Relaxed structures from a DFT study of the reaction N2H4(g) + CH3* → N2H3* + CH4(g) (exchange with a surface group; the molecule's H atom bonds to the surface group's C atom, and the rest of the molecule stays on the surface) at a surface Ga atom on otherwise clean GaN(10-10)

They can include metastable forms and reference structures, such as a clean host or a free molecule. Learned potentials proposed many of the starting structures, and made any amorphous part.

A slab (CGa48H24N50), relaxed in r2SCAN+rVV10 with the first 48 atoms held:
123
Lattice="12.7076 0 0 0 10.3482 0 0 0 25" pbc="T T F"
H 0 4.658 6
H 3.177 4.658 6
H 6.354 4.658 6
H 9.531 4.658 6
H 0 9.832 6
H 3.177 9.832 6
H 6.354 9.832 6
H 9.531 9.832 6
H 0 2.281 6.529
H 3.177 2.281 6.529
H 6.354 2.281 6.529
H 9.531 2.281 6.529
H 0 7.455 6.529
H 3.177 7.455 6.529
H 6.354 7.455 6.529
H 9.531 7.455 6.529
Ga 0 0 7.483
Ga 3.177 0 7.483
Ga 6.354 0 7.483
Ga 9.531 0 7.483
N 0 1.949 7.483
N 3.177 1.949 7.483
N 6.354 1.949 7.483
N 9.531 1.949 7.483
Ga 0 5.174 7.483
Ga 3.177 5.174 7.483
Ga 6.354 5.174 7.483
Ga 9.531 5.174 7.483
N 0 7.123 7.483
N 3.177 7.123 7.483
N 6.354 7.123 7.483
N 9.531 7.123 7.483
Ga 1.589 2.587 8.4
Ga 4.765 2.587 8.4
Ga 7.942 2.587 8.4
Ga 11.119 2.587 8.4
N 1.589 4.536 8.4
N 4.765 4.536 8.4
N 7.942 4.536 8.4
N 11.119 4.536 8.4
Ga 1.589 7.761 8.4
Ga 4.765 7.761 8.4
Ga 7.942 7.761 8.4
Ga 11.119 7.761 8.4
N 1.589 9.71 8.4
N 4.765 9.71 8.4
N 7.942 9.71 8.4
N 11.119 9.71 8.4
N 1.602 1.933 10.208
N 4.756 1.927 10.224
N 7.942 1.936 10.238
N 11.113 1.927 10.208
Ga 1.59 5.124 10.242
Ga 4.762 5.132 10.237
Ga 7.947 5.121 10.248
Ga 11.117 5.127 10.248
N 1.595 7.091 10.215
N 4.765 7.1 10.223
N 7.943 7.093 10.223
N 11.112 7.094 10.217
Ga 1.595 10.328 10.229
Ga 4.764 10.317 10.247
Ga 7.945 10.323 10.248
Ga 11.112 10.319 10.233
Ga 0.005 2.6 11.09
Ga 6.328 2.566 11.149
Ga 9.548 2.582 11.142
Ga 0 7.736 11.09
Ga 3.173 7.767 11.098
Ga 6.358 7.771 11.096
Ga 9.532 7.759 11.108
N 0.001 9.67 11.123
Ga 3.179 2.568 11.173
N 0.003 4.539 11.16
N 3.187 4.517 11.165
N 6.342 4.515 11.162
N 9.531 4.522 11.177
N 3.167 9.701 11.171
N 6.356 9.703 11.168
N 9.538 9.698 11.178
N 0 1.909 12.872
N 3.167 1.938 13.028
N 6.328 1.933 13.017
N 9.56 1.917 13.044
Ga 3.109 5.107 13.031
Ga 6.392 5.124 13.021
N 0.002 7.087 12.993
N 3.163 7.073 12.996
N 6.357 7.073 12.991
N 9.541 7.081 13.006
Ga -0.001 10.323 12.962
Ga 3.172 0.002 13.079
Ga 0.001 5.114 13.097
Ga 9.562 5.111 13.107
Ga 6.358 10.336 13.092
Ga 9.533 10.325 13.093
Ga 7.939 2.715 13.631
Ga 1.584 7.916 13.624
Ga 4.761 7.91 13.586
Ga 7.945 7.903 13.624
Ga 11.127 7.91 13.629
Ga 1.536 2.659 13.772
Ga 11.194 2.671 13.784
N 1.584 4.504 13.924
N 4.761 4.511 13.857
N 7.94 4.517 13.9
N 11.135 4.507 13.926
N 1.561 9.719 13.917
N 4.757 9.687 13.873
N 7.946 9.692 13.904
N 11.151 9.715 13.922
Ga 4.744 2.535 14.038
H 4.762 4.834 14.825
H 1.087 0.644 15.266
H 11.669 0.65 15.296
N 0.765 1.615 15.506
N 11.999 1.619 15.521
C 4.666 2.082 15.949
H 4.41 1.029 16.076
H 1.108 1.873 16.426
H 11.681 1.885 16.447
H 5.624 2.257 16.446
H 3.92 2.705 16.453

A slab (CGa48H24N50), relaxed in r2SCAN+rVV10 with the first 48 atoms held:
123
Lattice="12.7076 0 0 0 10.3482 0 0 0 25" pbc="T T F"
H 0 4.658 6
H 3.177 4.658 6
H 6.354 4.658 6
H 9.531 4.658 6
H 0 9.832 6
H 3.177 9.832 6
H 6.354 9.832 6
H 9.531 9.832 6
H 0 2.281 6.529
H 3.177 2.281 6.529
H 6.354 2.281 6.529
H 9.531 2.281 6.529
H 0 7.455 6.529
H 3.177 7.455 6.529
H 6.354 7.455 6.529
H 9.531 7.455 6.529
Ga 0 0 7.483
Ga 3.177 0 7.483
Ga 6.354 0 7.483
Ga 9.531 0 7.483
N 0 1.949 7.483
N 3.177 1.949 7.483
N 6.354 1.949 7.483
N 9.531 1.949 7.483
Ga 0 5.174 7.483
Ga 3.177 5.174 7.483
Ga 6.354 5.174 7.483
Ga 9.531 5.174 7.483
N 0 7.123 7.483
N 3.177 7.123 7.483
N 6.354 7.123 7.483
N 9.531 7.123 7.483
Ga 1.589 2.587 8.4
Ga 4.765 2.587 8.4
Ga 7.942 2.587 8.4
Ga 11.119 2.587 8.4
N 1.589 4.536 8.4
N 4.765 4.536 8.4
N 7.942 4.536 8.4
N 11.119 4.536 8.4
Ga 1.589 7.761 8.4
Ga 4.765 7.761 8.4
Ga 7.942 7.761 8.4
Ga 11.119 7.761 8.4
N 1.589 9.71 8.4
N 4.765 9.71 8.4
N 7.942 9.71 8.4
N 11.119 9.71 8.4
N 1.605 1.929 10.22
N 4.764 1.922 10.215
N 7.934 1.931 10.226
N 11.113 1.923 10.218
Ga 1.595 5.138 10.231
Ga 4.763 5.144 10.237
Ga 7.946 5.134 10.247
Ga 11.112 5.142 10.235
N 1.594 7.095 10.207
N 4.755 7.104 10.232
N 7.951 7.098 10.232
N 11.113 7.098 10.207
Ga 1.591 10.313 10.242
Ga 4.761 10.305 10.248
Ga 7.947 10.31 10.248
Ga 11.117 10.304 10.245
Ga 0.006 2.558 11.091
Ga 3.202 2.566 11.146
Ga 6.329 2.569 11.141
Ga 9.526 2.581 11.108
N 0.002 4.495 11.128
Ga 0 7.777 11.091
Ga 3.152 7.768 11.132
Ga 6.356 7.768 11.101
Ga 9.552 7.76 11.138
N 3.182 4.518 11.174
N 6.342 4.518 11.165
N 9.536 4.523 11.182
N 0.001 9.713 11.153
N 3.172 9.699 11.166
N 6.356 9.699 11.16
N 9.532 9.697 11.17
N 0 7.079 12.872
N 0 1.916 12.993
N 3.19 1.931 13.005
N 6.33 1.929 12.997
N 9.542 1.911 13.007
Ga 0 5.143 12.969
Ga 3.14 5.141 13.03
Ga 6.392 5.127 13.027
N 3.145 7.078 13.035
N 6.355 7.073 13.001
N 9.556 7.086 13.039
Ga 9.53 5.145 13.098
Ga -0.001 10.293 13.087
Ga 3.141 10.315 13.091
Ga 6.358 10.33 13.077
Ga 9.561 10.292 13.098
Ga 1.598 2.719 13.624
Ga 7.928 2.707 13.622
Ga 11.126 2.734 13.631
Ga 4.752 7.916 13.597
Ga 7.952 7.909 13.628
Ga 11.188 7.848 13.778
Ga 1.517 7.853 13.775
N 1.566 4.534 13.925
N 4.762 4.494 13.867
N 7.94 4.507 13.911
N 11.15 4.541 13.929
N 1.577 9.685 13.914
N 4.76 9.696 13.86
N 7.944 9.7 13.89
N 11.133 9.682 13.916
Ga 4.763 2.511 14.041
H 4.775 4.817 14.834
H 1.052 5.824 15.289
H 11.635 5.818 15.27
N 0.723 6.793 15.518
N 11.959 6.789 15.511
C 4.772 2.002 15.937
H 5.508 1.214 16.106
H 3.8 1.595 16.228
H 11.624 7.048 16.433
H 1.045 7.059 16.443
H 5.004 2.848 16.588

A slab (CGa48H24N50), relaxed in r2SCAN+rVV10 with the first 48 atoms held:
123
Lattice="12.7076 0 0 0 10.3482 0 0 0 25" pbc="T T F"
H 0 4.658 6
H 3.177 4.658 6
H 6.354 4.658 6
H 9.531 4.658 6
H 0 9.832 6
H 3.177 9.832 6
H 6.354 9.832 6
H 9.531 9.832 6
H 0 2.281 6.529
H 3.177 2.281 6.529
H 6.354 2.281 6.529
H 9.531 2.281 6.529
H 0 7.455 6.529
H 3.177 7.455 6.529
H 6.354 7.455 6.529
H 9.531 7.455 6.529
Ga 0 0 7.483
Ga 3.177 0 7.483
Ga 6.354 0 7.483
Ga 9.531 0 7.483
N 0 1.949 7.483
N 3.177 1.949 7.483
N 6.354 1.949 7.483
N 9.531 1.949 7.483
Ga 0 5.174 7.483
Ga 3.177 5.174 7.483
Ga 6.354 5.174 7.483
Ga 9.531 5.174 7.483
N 0 7.123 7.483
N 3.177 7.123 7.483
N 6.354 7.123 7.483
N 9.531 7.123 7.483
Ga 1.589 2.587 8.4
Ga 4.765 2.587 8.4
Ga 7.942 2.587 8.4
Ga 11.119 2.587 8.4
N 1.589 4.536 8.4
N 4.765 4.536 8.4
N 7.942 4.536 8.4
N 11.119 4.536 8.4
Ga 1.589 7.761 8.4
Ga 4.765 7.761 8.4
Ga 7.942 7.761 8.4
Ga 11.119 7.761 8.4
N 1.589 9.71 8.4
N 4.765 9.71 8.4
N 7.942 9.71 8.4
N 11.119 9.71 8.4
N 1.595 1.93 10.221
N 4.77 1.92 10.211
N 7.934 1.93 10.225
N 11.121 1.926 10.224
Ga 1.585 5.136 10.235
Ga 4.769 5.143 10.227
Ga 7.944 5.131 10.244
N 1.581 7.095 10.208
N 4.767 7.099 10.21
N 7.934 7.096 10.228
N 11.122 7.1 10.226
Ga 1.587 10.314 10.242
Ga 4.766 10.308 10.242
Ga 7.939 10.312 10.247
Ga 11.122 10.305 10.25
Ga 11.122 5.136 10.252
Ga 0.009 2.582 11.108
Ga 3.202 2.557 11.134
Ga 6.33 2.567 11.144
Ga 9.526 2.584 11.105
N 3.186 4.501 11.138
Ga 0.011 7.762 11.123
Ga 3.169 7.775 11.09
Ga 6.339 7.767 11.118
Ga 9.528 7.76 11.105
N 0.01 4.522 11.18
N 6.342 4.516 11.161
N 9.531 4.523 11.175
N 0.004 9.699 11.171
N 3.175 9.708 11.152
N 6.353 9.697 11.166
N 9.53 9.697 11.166
N 3.159 7.076 12.897
N 0.014 1.918 13.008
N 3.2 1.932 12.995
N 6.327 1.922 13.001
N 9.533 1.909 13
Ga 3.152 5.144 12.962
Ga 6.395 5.132 13.02
N 0.003 7.084 13.009
N 6.332 7.073 13.02
N 9.521 7.08 13.003
Ga 0.004 5.142 13.094
Ga 9.532 5.132 13.102
Ga 0.03 10.303 13.098
Ga 3.168 10.32 13.073
Ga 6.332 10.316 13.089
Ga 9.53 10.309 13.089
Ga 1.617 2.729 13.629
Ga 7.923 2.707 13.623
Ga 11.123 2.726 13.63
Ga 7.926 7.908 13.629
Ga 11.117 7.907 13.621
Ga 1.603 7.862 13.74
Ga 4.705 7.862 13.679
N 4.758 4.507 13.842
N 1.623 4.542 13.938
N 7.934 4.506 13.906
N 11.127 4.518 13.914
N 1.605 9.693 13.92
N 4.751 9.673 13.887
N 7.934 9.697 13.894
N 11.126 9.698 13.893
Ga 4.763 2.53 14.029
H 4.76 4.836 14.808
H 2.175 5.966 15.314
N 2.182 6.976 15.563
N 3.524 7.469 15.782
C 4.767 2.09 15.942
H 3.462 8.487 15.864
H 5.019 1.038 16.076
H 3.782 2.267 16.386
H 1.591 7.129 16.377
H 5.494 2.701 16.483
H 3.906 7.096 16.646

A slab (Ga48H20N50), relaxed in r2SCAN+rVV10 with the first 48 atoms held:
118
Lattice="12.7076 0 0 0 10.3482 0 0 0 25" pbc="T T F"
H 0 4.658 6
H 3.177 4.658 6
H 6.354 4.658 6
H 9.531 4.658 6
H 0 9.832 6
H 3.177 9.832 6
H 6.354 9.832 6
H 9.531 9.832 6
H 0 2.281 6.529
H 3.177 2.281 6.529
H 6.354 2.281 6.529
H 9.531 2.281 6.529
H 0 7.455 6.529
H 3.177 7.455 6.529
H 6.354 7.455 6.529
H 9.531 7.455 6.529
Ga 0 0 7.483
Ga 3.177 0 7.483
Ga 6.354 0 7.483
Ga 9.531 0 7.483
N 0 1.949 7.483
N 3.177 1.949 7.483
N 6.354 1.949 7.483
N 9.531 1.949 7.483
Ga 0 5.174 7.483
Ga 3.177 5.174 7.483
Ga 6.354 5.174 7.483
Ga 9.531 5.174 7.483
N 0 7.123 7.483
N 3.177 7.123 7.483
N 6.354 7.123 7.483
N 9.531 7.123 7.483
Ga 1.589 2.587 8.4
Ga 4.765 2.587 8.4
Ga 7.942 2.587 8.4
Ga 11.119 2.587 8.4
N 1.589 4.536 8.4
N 4.765 4.536 8.4
N 7.942 4.536 8.4
N 11.119 4.536 8.4
Ga 1.589 7.761 8.4
Ga 4.765 7.761 8.4
Ga 7.942 7.761 8.4
Ga 11.119 7.761 8.4
N 1.589 9.71 8.4
N 4.765 9.71 8.4
N 7.942 9.71 8.4
N 11.119 9.71 8.4
N 1.574 1.923 10.196
N 4.778 1.923 10.197
N 7.929 1.935 10.243
N 11.132 1.933 10.242
Ga 1.578 5.129 10.24
Ga 4.769 5.139 10.231
Ga 7.945 5.126 10.248
N 1.582 7.092 10.217
N 4.775 7.097 10.218
N 7.94 7.095 10.224
N 11.12 7.094 10.222
Ga 1.581 10.313 10.238
Ga 4.766 10.314 10.237
Ga 7.944 10.317 10.248
Ga 11.126 5.123 10.255
Ga 11.123 10.315 10.251
Ga 3.174 2.578 11.063
Ga 9.534 2.584 11.122
N 3.188 4.526 11.143
Ga 3.175 7.753 11.084
Ga 6.357 7.775 11.103
Ga 9.533 7.761 11.108
Ga 12.706 7.763 11.113
N 3.176 9.673 11.126
Ga 0.033 2.577 11.166
Ga 6.319 2.569 11.158
N 0.008 4.517 11.179
N 6.34 4.515 11.173
N 9.529 4.523 11.174
N 0.002 9.701 11.175
N 6.352 9.709 11.172
N 9.531 9.698 11.168
N 3.172 1.887 12.809
N 9.53 1.913 13.02
Ga 3.116 5.129 13.005
Ga 6.388 5.132 13.035
N 0.006 7.067 13.001
N 3.183 7.075 12.983
N 6.347 7.079 13.003
N 9.53 7.078 13.001
Ga 3.164 10.319 13.009
N 0.061 1.922 13.076
N 6.291 1.934 13.078
Ga 0.03 5.104 13.11
Ga 9.541 5.127 13.099
Ga 0.01 10.326 13.108
Ga 6.349 10.331 13.099
Ga 9.534 10.311 13.094
Ga 1.59 7.901 13.625
Ga 4.757 7.931 13.604
Ga 7.944 7.906 13.631
Ga 11.127 7.896 13.632
Ga 7.923 2.719 13.655
Ga 11.148 2.715 13.657
Ga 1.735 2.644 13.863
Ga 4.606 2.554 13.878
N 1.615 4.509 13.926
N 4.758 4.493 13.859
N 7.935 4.52 13.905
N 11.127 4.512 13.904
N 1.608 9.69 13.89
N 4.743 9.715 13.883
N 7.937 9.695 13.895
N 11.123 9.687 13.897
H 4.727 4.762 14.846
N 3.224 2.416 15.381
H 3.257 1.519 15.86
H 2.629 4.188 15.996
N 3.274 3.485 16.369
H 2.845 3.145 17.224
